formula & space group & method & remark & result \\
\hline
V$_{2}$SiO$_{4}$ & Pmma & r2SCAN & - & largest atomic moment 2.13 μB; magnetisation 0.00 T; lead of parallel spins over the best other order -370 meV per magnetic atom \\
Y$_{3}$Si$_{2}$Te$_{2}$ & P$\bar{6}$m2 & r²SCAN+rVV10 & the magnetic order is undecided & largest atomic moment 0.27 μB; magnetisation 0.00 T; size of the spin polarisation at Fermi level 0.00 %; lead of parallel spins over the best other order -2 meV per magnetic atom \\
ScZrCo$_{2}$ & Fm$\bar{3}$m & r2SCAN & - & largest atomic moment 1.31 μB; magnetisation 0.22 T; size of the spin polarisation at Fermi level 50 %; lead of parallel spins over the best other order 75 meV per magnetic atom \\
Ti$_{14}$Sn$_{2}$O$_{3}$ & C2/m & r2SCAN & - & largest atomic moment 0.34 μB; magnetisation 0.00 T; size of the spin polarisation at Fermi level 0.00 %; lead of parallel spins over the best other order -6 meV per magnetic atom \\